| compound | symmetry | system | method | remark | result | measured |
|---|---|---|---|---|---|---|
| gaseous RhCl2 | - | name: rhodium dichloride | r2SCAN-D4//ωB97X-D3(BJ) | not checked against measurements | IE_v 9.66 eV; VEA 3.10 eV; adiabatic EA 3.18 eV; negative-ion vertical detachment energy 3.31 eV | - |
| Hf2Ni3Si4 | #64 | axes a < c < b | r2SCAN | - | length of lattice vector a 5.150 angstrom; unit-cell edge length b 13.587 angstrom; unit cell dimension c 6.822 angstrom | - |
| amorphous InGaZnO_x (In/Ga/Zn molar ratio 3/1/1) | - | O atom (bonded to 2 In and 1 Ga; 2.14 Å from the defect) at interstitial H (charge -1; as a hydroxyl; nearest metals Ga at 2.3 Å, In at 2.5 Å, In at 2.5 Å, In at 2.8 Å and Ga at 2.9 Å) | r2SCAN | not checked against measurements; a learned potential made the glass; it may ionize in a larger cell; metals trap two of the electrons, and in HSE06 such forms are almost never as stable as charge +1; includes a lasting rearrangement of the glass; without the cell's charged background, about 0.2 eV higher per unit of positive charge; with the core hole its sign may differ | initial-state O 1s core-level binding energy shift relative to the O average in the defect-free film -0.51 eV; initial-state O 1s core-level shift (CLS) from the same atom's binding energy in the pristine structure -0.45 eV | - |
| the reaction cyclo[C(C(CH2)2)CH(O)CHC(CH)CHCH]* + O* → cyclo[C(C(CH2)2)CH(O)CHC(C)CHCH]* + OH* on Ru(0001) | - | - | rev-vdW-DF2 | this method missed its lab check | barrier height from the separately adsorbed reactants 1.44 eV | - |
| hafnium(IV) oxide | #29 | Er_{Hf} | r2SCAN with HSE06 band edges + a polaron self-interaction correction | a charge may not be stable; such peaks were too low in GaN; this method missed its lab check on levels | peak emission energy Eem for electron capture at charge 0 (if radiative) 4.19 eV | - |
| cobalt metal | #194 | unsupported (10-10) film with a thickness of 0.43 nm, made, 4 atomic layers, both faces Co-terminated and cut 0.71 Å above the next layer, 300 K, current along [0001] | RPBE on rescaled PBEsol geometries | not checked against measurements | ballistic Landauer conductance per width 6.70 G₀/nm; ballistic conductance per unit cross-sectional area 1.19 ×10¹⁵ S/m²; per-area ballistic conductance ratio (G/A)/(G/A)_bulk 0.893; fraction of bulk conductivity at the same constant scattering time 0.858; ratio of majority-spin to total ballistic conductance 34 % | - |
| an As dangling bond (backed by three Ga) near the interface of HfO2 on GaAs(110) | - | 1.3 Å into the GaAs from interface 1, the upper (110) face of GaAs against HfO2, total charge 0, reaction: As• + H2 → As-H + H | LC-ωPBE | one path at one site in one model; the released atom ends up bonded, not free; an end point may not be fully relaxed; not checked against measurements | reverse barrier 0.19 eV | - |
| amorphous-phase InGaZnO4 | - | Zn atom (neighbours O at 1.97, 1.97, 1.97 and 1.99 Å; nearest metal Ga at 2.95 Å; 2.4 Å from the defect) at interstitial H (charge +1; as a hydroxyl; nearest metals Ga at 2.3 Å, Zn at 2.4 Å, Zn at 2.6 Å, In at 2.8 Å and In at 2.8 Å) | LAK on r2SCAN geometries | such values missed their lab check; a learned potential made the glass; includes a lasting rearrangement of the glass | ⁶⁷Zn NQCC (C_Q) 43.6 MHz; asymmetry parameter η of the electric field gradient tensor 0.12 | - |
| SiH2(NEt2)2 adsorbed on α-quartz SiO2(0001) with 9.7 geminal silanols per nm² | - | coverage 0.70 per nm², intact | r2SCAN+rVV10 | - | shortest O-H···N hydrogen bond length, from surface H to acceptor N 1.59 angstrom; largest Δd(Si-N) on adsorption 0.055 angstrom; largest Δd(C-N) on adsorption 0.023 angstrom | - |
| monoclinic zirconium(IV) oxide | #14 | v_{O}, charge +1, spin 1/2, on the O site with 3 Zr at a mean 2.09 Å, about C1 symmetry, nucleus: Zr with 6 O at 2.05 to 2.17 Å, 4.15 Å from the atom with the most spin | DD-PBE0 on HSE06 geometries | hardly checked against measurements for such a metal; the orbital term is left out, and may be large; the isotropic part lacks core polarization | b(⁹¹Zr) (axial hf coupling, A∥ = a + 2b) -8.91 MHz | - |
| H_i in a-Ga2O3 | - | charge -1, with H bonded to Ga at 1.64 Å, Ga at 2.02 Å, and 2.30 Å from the nearest O | r2SCAN | a learned potential made the glass; this method's wavenumbers just missed their lab check | frequency of the highest harmonic H mode 1666 cm-1; Bader charge on H -0.48 e | - |
| O-decorated Σ9 (221)[1-10] symmetric tilt grain boundary in fcc Cu | - | interstitial, 1.3 solute atoms per nm² | PBEsol + Landauer transport | the same calculation in r2SCAN missed its lab check on pure metals' clean boundaries | solute contribution to the specific grain boundary resistance 0.12 fΩ m²; RA 0.366 fΩ m²; average reflection probability R 29.4 %; Landauer conductance per unit cross-sectional area 0.8042 ×10¹⁵ S/m² | - |
| CuCl on the Al-terminated (001) surface of θ-phase CuAl2 | - | - | rev-vdW-DF2 | some starts fell apart, so it may be short-lived | ΔZPE_ads 0.03 eV; Bader charge on the adsorbate (net) -1.30 e; adsorption-induced work function change at a coverage of one adsorbate per 1.46 nm² 0.29 eV; harmonic ν_max of the adsorbate 263 cm-1 | - |
| Cu in place of one Si atom 0.6 Å below the Si-terminated hexagonal MoSi2(10-11) surface | - | - | rev-vdW-DF2 | - | signed vertical distance of Cu above the clean slab's top atoms -0.45 angstrom; Cu offset from the lattice site 0.17 angstrom; distance between Cu and the closest Si atom 2.43 angstrom; distance between Cu and the closest Mo atom 2.68 angstrom; Cu Bader charge -0.12 e; largest host-lattice atomic displacement u_max 0.21 angstrom | - |
| diarsenic triselenide | #12 | Sn_{Se}, on the 4i site with 3 As neighbours at a mean 2.64 Å | HSE06 | this method missed its lab check | (0/2−) charge transition level above the VBM 0.71 eV; (0/2−) charge transition level below the CBM 0.32 eV | - |
| TiN(111) with θ(O) = 1 at the next N sites and θ(H) = 1/3 on top of the O | - | reaction O-H* + Hf(NO3)4 → O-Hf(NO3)3* + HNO3, 0.93 nm² cell | r2SCAN+rVV10 | - | net Bader charge of the reacting H atom at the TS 0.65 e; net Bader charge of the reacting Hf atom at the TS 2.71 e | - |
| TiSi2 | Fddd | (010) surface, outer planes as cut: Si/Si/Ti/Si at depths of 0.0/0.6/1.4/2.1 Å, axes: 4.8 × 8.3 × 8.5 Å | optB88-vdW//rev-vdW-DF2 | not checked against measurements | E_vac − EF 4.57 eV | TiSi2 (Fddd): work function = 3.95 eV |
| Ti-doped Pbcn Hf0.5Zr0.5O2 (6.25 cat.% Ti) | - | clamped to the polar phase's (111) plane at +3% biaxial strain, in its own lowest orientation, one quasi-random Hf15Zr15Ti2O64 cell | HSE06 on r2SCAN+rVV10 geometries | not checked against measurements | energy above the polar Pca2_1 film -14.8 meV per formula unit | - |
| La2Ni2I | #187 | r2SCAN structure | PBEsol + Boltzmann transport with a constant mean free path | not checked against measurements; without dispersion, so weakly bound layers or chains may lie too far apart | transverse orbital magnetoresistance Δρ/ρ at Bλ = 100 T nm (averaged over three axes) 2.3 %; transverse orbital magnetoresistance Δρ/ρ at Bλ = 1000 T nm (averaged over three axes) 57 %; orbital LMR at B × MFP = 100 T nm (mean of three axes) 0.62 %; orbital LMR at B × MFP = 1000 T nm (mean of three axes) 12 % | - |
| clean (110) surface of NiAl | - | reaction [C6H6N]* + HfCl4 → Cl* + [C6H6N]HfCl3 at a full inhibitor layer of aniline (bound by aniline → C6H6N* + ½ H2; 4.3 per nm²), less one molecule per cell,, 0.92 nm² cell | optB88-vdW//r2SCAN+rVV10 | not checked against measurements | energy change of reaction from isolated reactants to adsorbed products -1.05 eV; reaction energy to the fully separated products, referenced to the separated reactants 0.28 eV | - |
| atomic N adlayer on Ni/Si-terminated NiSi(111) | - | 1.16 nm² cell | rev-vdW-DF2 | not checked against measurements | average formation energy per adsorbate at a coverage of 0.9 nm⁻², relative to gas-phase N2 -0.71 eV; average formation energy per adsorbate at a coverage of 3.5 nm⁻², relative to gas-phase N2 -0.69 eV | - |
| the reaction SiCl2N(CH3)2* → N(CH3)2* + SiCl2* on Ru/Si-terminated CsCl-type RuSi(110) | - | - | rev-vdW-DF2 | - | d(N–Si) at the transition state for the bond being cleaved 2.79 angstrom; rigid-slab imaginary frequency at the first-order saddle point, given as a positive number 175 cm-1; q_Bader(ads) at the TS -0.50 e; zero-point energy correction to the forward activation energy -0.07 eV | - |
| CuAl2-type Zr2Ni | - | r2SCAN structure | r2SCAN with spin–orbit coupling | - | areal ballistic conductance for transport normal to the (001) plane 0.449 ×10¹⁵ S/m²; areal ballistic conductance for transport normal to the (100) plane 0.510 ×10¹⁵ S/m²; areal ballistic conductance for transport normal to the (110) plane 0.508 ×10¹⁵ S/m²; areal ballistic conductance for transport normal to the (101) plane 0.482 ×10¹⁵ S/m²; areal ballistic conductance for transport normal to the (111) plane 0.496 ×10¹⁵ S/m² | - |
| clean Mo(110) | - | C atom (bonded to 3 H and In; one of 2 alike) of intact adsorbed InMe3, coverage 0.89 per nm² | RPBE ΔSCF on r2SCAN+rVV10 geometries | its lab check passed, but had no case like this; partly dissociated, with a bond stretched by over 18%; at best metastable, as a reacted form is lower | BE(C 1s) relative to the Fermi edge with single-line experimental calibration 283.02 eV | - |